Simulation summary

Calculations on the (110) surface of MgSnP2 (space group I-42d) (8.4 Å film) with GGA-PBEsol (remark: doubtful: it includes the strain energy of another functional's geometry) yield a surface energy per unit area of 0.78 J/m^2.
With GGA-PBEsol, we obtain for a (110)-oriented orthorhombic CuSn₄ surface (space group Ccce, #68) (d_slab = 5.5 Å) a surface energy per unit area of 0.48 J/m^2.
Calculations on a (010)-oriented monoclinic S₃Sc₂ surface (space group C2/m, #12) (d_slab = 10.9 Å) with r²SCAN+rVV10 (remark: doubtful: it includes the strain energy of another functional's geometry) yield a surface energy per unit area of 0.74 J/m^2.
With PET-MAD-S 1.6 (machine-learned potential), we obtain for a (010)-oriented monoclinic AgHfRbTe₃ surface (space group P2₁/m, #11) (d_slab = 4.2 Å) a surface energy per unit area of 0.24 J/m^2.
Calculations on the (11-20) surface of AlBN2 (space group P3m1) (10.0 Å film) with r²SCAN (remark: doubtful: it includes the strain energy of another functional's geometry) yield a surface energy per unit area of 1.07 J/m^2.
With GGA-PBEsol, we obtain for a (11-20)-oriented rhombohedral Cd₄HgSSe₄ surface (space group R3m, #160) (d_slab = 4.3 Å) a surface energy per unit area of 0.26 J/m^2.
With PET-OMat-S (machine-learned potential), we obtain for a (001)-oriented monoclinic Co₄Ru surface (space group C2/m, #12) (d_slab = 5.3 Å) a surface energy per unit area of 2.69 J/m^2.
With GGA-PBE, we obtain for the (100) surface of PtNiGeSi (space group Pmn21) (7.1 Å film) a surface energy per unit area of 1.34 J/m^2.
With revPBE, we obtain for a (111)-oriented body-centered cubic Mo surface (d_slab = 4.6 Å) (remark: doubtful: it includes the strain energy of another functional's geometry) a surface energy per unit area of 3.02 J/m^2. When Mo (bcc, Im-3m) is measured, the mean surface energy is 2.2 J/m².
Calculations on a (11-20)-oriented α-AlLiO₂ surface (d_slab = 8.4 Å) with GGA-PBEsol yield a surface energy per unit area of 2.19 J/m^2.
Calculations on a (001) slab of strontianite (CO₃Sr) (space group Pnma, #62) (d_slab = 4.2 Å) with CHGNet 0.3.0 (machine-learned potential) yield a surface energy per unit area of 0.42 J/m^2.
Calculations on a (11-20)-oriented rhombohedral BInP₂ surface (space group R3m, #160) (d_slab = 5.4 Å) with r²SCAN yield a surface energy per unit area of 0.22 J/m^2.
Calculations on a (001) slab of O₂Ti(B) (space group C2/m, #12) (d_slab = 6.3 Å) with SevenNet-0 (machine-learned potential) yield a surface energy per unit area of 0.34 J/m^2. Experimentally, TiO2 (rutile, P42/mnm) has a mean surface energy of 2.2 J/m² (anhydrous surface).
Calculations on a (11-20)-oriented trigonal CoFeNi surface (space group P3m1, #156) (d_slab = 3.8 Å) with PET-OMat-S (machine-learned potential) yield a surface energy per unit area of 2.36 J/m^2.
Calculations on the (001) surface of FeSi-type OsSi (space group P213) (7.1 Å film) with r²SCAN (remark: doubtful: it includes the strain energy of another functional's geometry) yield a surface energy per unit area of 2.76 J/m^2.
Calculations on a (0001)-oriented hexagonal close-packed Ni surface (d_slab = 8.0 Å) with EAM (force field) yield a surface energy per unit area of 1.57 J/m^2. Experiment gives Ni (Fm-3m) a mean surface energy of 2.28 J/m² (solid-vapor surface).
Calculations on the (110) surface of vacancy-ordered double perovskite Cs2PbCl6 (space group Fm-3m) (7.7 Å film) with GGA-PBE yield a surface energy per unit area of 0.07 J/m^2.
With PBE+U, we obtain for a (010)-oriented monoclinic CrF₂ surface (space group P2₁/c, #14) (d_slab = 6.9 Å) a surface energy per unit area of 0.86 J/m^2.
Calculations on a (010)-oriented orthorhombic Si₂WZr surface (space group Pmc2₁, #26) (d_slab = 14.9 Å) with PET-OMAD-S (machine-learned potential) yield a surface energy per unit area of 2.20 J/m^2.
Calculations on a (100)-oriented monoclinic CoCu surface (space group C2/m, #12) (d_slab = 12.1 Å) with AM05 (remark: doubtful: it includes the strain energy of another functional's geometry) yield a surface energy per unit area of 2.41 J/m^2.
With optB86b-vdW, we obtain for a (10-10)-oriented trigonal In₃Pd₂ surface (space group P-3m1, #164) (d_slab = 12.0 Å) (remark: doubtful: it includes the strain energy of another functional's geometry) a surface energy per unit area of 1.25 J/m^2.
With GGA-PBE, we obtain for a (010)-oriented orthorhombic SSn surface (space group Pnma, #62) (d_slab = 8.0 Å) (remark: doubtful: it includes the strain energy of another functional's geometry) a surface energy per unit area of 0.37 J/m^2.
With PET-OMAD-S (machine-learned potential), we obtain for the (11-20) surface of Mg2SSe (space group R3m) (14.2 Å film) a surface energy per unit area of 0.52 J/m^2.
Calculations on a (11-20)-oriented rhombohedral CGeSi₂ surface (space group R3m, #160) (d_slab = 5.0 Å) with GGA-PBEsol yield a surface energy per unit area of 0.81 J/m^2.
Calculations on the (0001) surface of Fe2O3 (space group R-3c) (6.6 Å film) with GGA-PBE (remark: doubtful: it includes the strain energy of another functional's geometry) yield a surface energy per unit area of 1.09 J/m^2. In experiments on Fe2O3 (haematite, R-3c), the mean surface energy is 1.357 J/m² (surface free energy in vacuo).
With WC, we obtain for a (11-20)-oriented rhombohedral CaF₂HgI₂ surface (space group R-3m, #166) (d_slab = 7.8 Å) a surface energy per unit area of 0.18 J/m^2.
Calculations on a (11-20)-oriented trigonal CdTe₂Zn surface (space group P3m1, #156) (d_slab = 4.5 Å) with PET-OMAD-S (machine-learned potential) yield a surface energy per unit area of 0.22 J/m^2.
With GGA-PBEsol, we obtain for the (010) surface of TaNbB2 (space group Amm2) (6.5 Å film) a surface energy per unit area of 4.33 J/m^2.
With LDA, we obtain for the (001) surface of rock-salt KCl (space group Fm-3m) (6.2 Å film) a surface energy per unit area of 0.19 J/m^2. In experiments on the (001) surface of KCl (Fm-3m), the surface energy is 0.11 J/m² (single crystal, (001) face, 298 K, in air, cleavage).
With LDA, we obtain for the (010) surface of Ga6PAs5 (space group Cm) (6.1 Å film) (remark: doubtful: it includes the strain energy of another functional's geometry) a surface energy per unit area of 0.85 J/m^2.
Calculations on a (001)-oriented rock-salt NTi surface (space group Fm-3m, #225) (d_slab = 6.4 Å) with GGA-PBE yield a surface energy per unit area of 1.24 J/m^2.
Calculations on the (101) surface of RuNiSi4 (space group P4/mmm) (6.4 Å film) with PET-OMat-S (machine-learned potential) yield a surface energy per unit area of 1.12 J/m^2.